Calculated properties

Q: What does DFT-PBEsol give for the (110) Y₂V₂O₇ surface in C2/m, no. 12 (10.7 Å film)?
A: The magnetic moment is 0.18 μB per atom.

Q: What does HSE12s give for a film with its surfaces parallel to the (101̄0) planes of CoAuSn₄ (about 8 Å thick ({211} on the underlying cubic axes), with Sb for the outermost Sn)?
A: The calculated band gap is 0.00 eV.